DFT results

compound & symmetry & case & theory & remark & result \\
\hline
KGaTe2 & I4/mcm & - & PBEsol & - & atomic volume 31 Å³/atom \\
Sn3Si7 & I-4m2 & +3% uniaxial strain along [110], other dimensions held & PBEsol & - & strain energy 7.548 meV/atom; axial stress under uniaxial loading (tensile positive) 3.350 GPa \\
AgTeO$_3$ & P2$_1$/m & - & PBEsol & without LO-TO splitting & top zone-centre optical mode 714 cm⁻¹ \\
HfTaNbSi$_6$ & P2 & - & HSE06 & - & density of electronic states g(E) within roughly 0.2 eV on either side of the Fermi level 0.179 states/eV per atom \\